Computed values

AgRuTaO5 (P21/c) by r²SCAN => volume 11.9 Å³ per atom
SnMoN2 (P-3m1, no. 164) by r²SCAN+rVV10 => volume 13.2 Å³ per atom
Y4O5 (P-3m1, no. 164) by r²SCAN => volume 15.2 Å³ per atom
CdTh5Se4 (I4/m, no. 87) by r²SCAN+rVV10 => volume 27.1 Å³ per atom
CuSc3O5 (P21/m, no. 11) by r²SCAN => volume 11.6 Å³ per atom
GeRuO4 (P-421m) by r²SCAN => volume 9.9 Å³ per atom
SrCuAsF7 (P-1) by r²SCAN => volume 13.9 Å³ per atom
Y6CrGe (Pm, no. 6) by r²SCAN => volume 28.5 Å³ per atom